First-principles data

DFT-LDA run on RbMnVBr₆ [P312, no. 149], neutral Va_Br, 27-atom cell finished: mean density of states in a window of roughly ±0.4 eV centred on EF = 0.465 states/eV per atom, spin polarisation in the vicinity of the Fermi level = 99.93 %, total spin moment ms of the cell = 22 μB, maximum local spin moment = 4.564 μB
DFT (r2SCAN) run on NiGeP₃ [Cc, no. 9] finished: separation of the closest pair of atoms = 2.215 Å